Crystal & Space group & System & Functional & Remark & Result \\
\hline
chromium gallium carbide MAX phase & - & antimony incorporated on the gallium sublattice, 1 of 8 replaced & HISS & - & electronic DOS in a window of about ±0.4 eV centered on the Fermi energy 0.271 states/eV per atom; spin polarisation near the Fermi level -4.00 %; total spin moment m$_{s}$ of the cell 39.99 Bohr magnetons; largest atomic spin magnetic moment 2.616 Bohr magnetons \\
Mo4Pd3Pt5 & C2 & - & vdW-DF-C09 & - & electronic DOS in a window of about ±0.4 eV centered on the Fermi energy 0.636 states/eV per atom \\
ScRhNiZn & F-43m & Co substituting for Ni, 1 in 8 & optPBE-vdW & doubtful & electronic DOS in a window of about ±0.4 eV centered on the Fermi energy 0.407 states/eV per atom \\
YAg$_{5}$Al$_{7}$ & #5 & neutral aluminum-on-silver antisite (next to 4 Ag and 6 Al), 26-site supercell & r2SCAN+rVV10+SOC & - & electronic DOS in a window of about ±0.4 eV centered on the Fermi energy 0.254 states/eV per atom \\
ε-tantalum nitride & #189 & - & DFT (LDA) & - & electronic DOS in a window of about ±0.4 eV centered on the Fermi energy 0.120 states/eV per atom \\
Co5Ni3Si4 & Pm & Ge substituting for Si (site 4 of 4), 1 in 8 & DFT-HSE06 & - & electronic DOS in a window of about ±0.4 eV centered on the Fermi energy 0.368 states/eV per atom \\
Y$_{8}$CSe$_{3}$S$_{4}$ & #166 & - & HSEsol & - & electronic DOS in a window of about ±0.4 eV centered on the Fermi energy 0.286 states/eV per atom \\
FePtCo$_{2}$Mn$_{8}$ & #6 & - & DFT-r2SCAN & - & electronic DOS in a window of about ±0.4 eV centered on the Fermi energy 0.593 states/eV per atom; spin polarisation near the Fermi level -46.01 %; largest atomic spin magnetic moment 3.839 Bohr magnetons \\
La$_{6}$SbBi$_{5}$ & #12 & arsenic incorporated on the bismuth sublattice (site 1 of 3), 1 of 15 replaced & DFT-r2SCAN & - & electronic DOS in a window of about ±0.4 eV centered on the Fermi energy 0.133 states/eV per atom \\
Fe4Pt3Ni5 & P4/mmm & neutral Ni vacancy (next to 4 Fe, 4 Ni and 4 Pt), 48-atom cell & DFT-PBEsol & - & electronic DOS in a window of about ±0.4 eV centered on the Fermi energy 1.125 states/eV per atom; spin polarisation near the Fermi level -29.50 %; total spin moment m$_{s}$ of the cell 58.56 Bohr magnetons; largest atomic spin magnetic moment 2.782 Bohr magnetons \\
Ta2Sn & I4/mmm & Ti substituting for Ta, 1 in 18 & DFT-HSE06 & - & electronic DOS in a window of about ±0.4 eV centered on the Fermi energy 0.341 states/eV per atom \\
ZrNbI$_{6}$ & #12 & - & rev-vdW-DF2 & - & electronic DOS in a window of about ±0.4 eV centered on the Fermi energy 0.710 states/eV per atom \\
Y$_{2}$HfIr$_{3}$ & #123 & - & DFT-r2SCAN & doubtful & electronic DOS in a window of about ±0.4 eV centered on the Fermi energy 0.403 states/eV per atom \\
NiCuSn$_{6}$ & #148 & palladium incorporated on the nickel sublattice, 1 of 4 replaced & DFT-HSE06 & - & electronic DOS in a window of about ±0.4 eV centered on the Fermi energy 0.370 states/eV per atom \\
Y12In3Al & P4/mmm & neutral Y vacancy (site 1 of 5), 32-atom cell & DFT-HSE06 & - & electronic DOS in a window of about ±0.4 eV centered on the Fermi energy 1.027 states/eV per atom \\
Ti3NSe & Cmcm & Te substituting for Se, 1 in 6 & DFT-HSE06 & - & electronic DOS in a window of about ±0.4 eV centered on the Fermi energy 0.443 states/eV per atom \\
LaZrNi4Ga2 & P-6m2 & Pb substituting for Ga, 1 in 8 & DFT-HSE06 & - & electronic DOS in a window of about ±0.4 eV centered on the Fermi energy 0.526 states/eV per atom \\
Hf$_{3}$Si$_{2}$ & #127 & copper incorporated on the hafnium sublattice (6-fold site), 1 of 18 replaced & DFT (LDA) & - & electronic DOS in a window of about ±0.4 eV centered on the Fermi energy 0.628 states/eV per atom \\
ordered HfPtSe$_{2.5}$Te$_{1.5}$ & #6 & neutral vacant tellurium site (site 3 of 3), 24-site supercell & HSE06+D3(BJ) & - & electronic DOS in a window of about ±0.4 eV centered on the Fermi energy 0.164 states/eV per atom \\
Ir$_{7}$Cu & #225 & gold incorporated on the copper sublattice, 1 of 4 replaced & DFT-PBEsol & - & electronic DOS in a window of about ±0.4 eV centered on the Fermi energy 1.178 states/eV per atom \\
RbF$_{2}$ & #139 & oxygen incorporated on the fluorine sublattice, 1 of 16 replaced & DFT-PBEsol & - & electronic DOS in a window of about ±0.4 eV centered on the Fermi energy 0.996 states/eV per atom \\
LaRuIrP$_{2}$ & #119 & - & DFT-HSE06 & - & electronic DOS in a window of about ±0.4 eV centered on the Fermi energy 0.316 states/eV per atom \\
NbMoSi & #157 & gallium incorporated on the silicon sublattice (9-fold site), 1 of 9 replaced & r2SCAN+SOC & - & electronic DOS in a window of about ±0.4 eV centered on the Fermi energy 0.449 states/eV per atom \\
Cs$_{4}$O$_{5}$At & #79 & - & DFT-r2SCAN & - & electronic DOS in a window of about ±0.4 eV centered on the Fermi energy 0.275 states/eV per atom \\